1. monoclinic ordered Si0.5Sn0.5O2 (P21/c): DFT-r2SCAN elastic Debye temperature 756.8 K
2. KMgAgTe2 (I-4m2): DFT-PBEsol elastic Debye temperature 145.6 K
3. trigonal scandium yttrium aluminum nitride (Sc2YAlN4) (P3m1): LDA+SOC elastic Debye temperature 518.7 K
4. hexagonal rubidium cesium scandium telluride (RbCsSc2Te4) (P-6m2): DFT-PBEsol elastic Debye temperature 197.1 K
5. tetragonal lithium barium titanium oxide (Li2BaTiO4) (I-42m): PBEsol+U elastic Debye temperature 394.7 K
6. B5N4P (Imm2): PET-OMat-S (machine-learned potential) elastic Debye temperature 1558 K
7. La2W4Pb2SiGeC2 (I4mm): MACE-MPA-0 (machine-learned potential) elastic Debye temperature 302.6 K
8. orthorhombic palladium magnesium oxide (Pd3MgO6) (Cmmm): DFT-PBEsol elastic Debye temperature 478.5 K
9. RbSbCl3F (P1): DFT-HSE06 elastic Debye temperature 107.7 K
10. triclinic Cu2HgCl3I (P1): GFN1-xTB (tight binding) elastic Debye temperature 145.6 K
11. Sr2CuAg (P4/mmm): DFT-PBEsol elastic Debye temperature 202.4 K
12. AuAlS2 (P42/m): DFT-PBEsol elastic Debye temperature 146.1 K
13. hcp Ru (P63/mmc): DFT-r2SCAN elastic Debye temperature 573.3 K [lab value: Debye temperature = 600 K (hexagonal)]
14. rhombohedral CdAlPS (R3m): DFT-PBEsol elastic Debye temperature 338.6 K
15. Hf2RhZn (P4/mmm): DFT-PBEsol elastic Debye temperature 252.6 K
16. monoclinic In3Te2S2 (C2/m): PET-OMat-S (machine-learned potential) elastic Debye temperature 194.1 K